DFT results

When LuNbSe₄ (#187) is calculated with DFT (PBE), the density of states N(E) averaged over approximately E_F ± 0.2 eV is 1.059 states/eV per atom.

We ran rSCAN on a sheet of MoReTe4 and found that its density of states N(E) averaged over approximately E_F ± 0.2 eV is 0.336 states/eV per atom.

When IrPtNi₂Si₄ (#6) (+1% strain applied along the [001] axis) is calculated with DFT (r2SCAN), the density of states N(E) averaged over approximately E_F ± 0.2 eV is 0.261 states/eV per atom, the ΔE vs. the undeformed cell is 0.900 meV per atom and the uniaxial stress σ (positive in tension) is 2.059 GPa.

When fluorite-type CoSi2 (Fm-3m) (at 1.5 GPa) is calculated with DFT (PBEsol), the density of states N(E) averaged over approximately E_F ± 0.2 eV is 0.336 states/eV per atom and the mean Fermi speed is 7.592 10⁵ m/s.

We ran DFT (PBEsol) on B2 AlCo (#221) and found that its density of states N(E) averaged over approximately E_F ± 0.2 eV is 0.500 states/eV per atom and its mean Fermi speed is 3.054 10⁵ m/s.

We ran DFT (PBEsol) on MoMn (#65) (+0.5% strain applied along the [100] axis) and found that its density of states N(E) averaged over approximately E_F ± 0.2 eV is 0.995 states/eV per atom, its mean Fermi speed is 4.255 10⁵ m/s, its spin polarization P close to the Fermi level is 38.68 %, its maximum local spin moment is 1.541 Bohr magnetons, its ΔE vs. the undeformed cell is 0.185 meV per atom and its uniaxial stress σ (positive in tension) is 0.862 GPa.

We ran DFT (PBEsol) on NaLiAu₂Ge₂ (#44) ((100) biaxial strain, ε = +2.4%) and found that its density of states N(E) averaged over approximately E_F ± 0.2 eV is 0.258 states/eV per atom, its ΔE vs. the undeformed cell is 4.222 meV per atom and its average in-plane normal stress (+ tensile, − compressive) is 1.546 GPa.

We ran DFT-LDA on hexagonal NiTe ((0001) biaxial strain, ε = -1.5%) and found that its density of states N(E) averaged over approximately E_F ± 0.2 eV is 0.592 states/eV per atom, its mean Fermi speed is 4.896 10⁵ m/s, its ΔE vs. the undeformed cell is 4.975 meV per atom and its average in-plane normal stress (+ tensile, − compressive) is -3.135 GPa.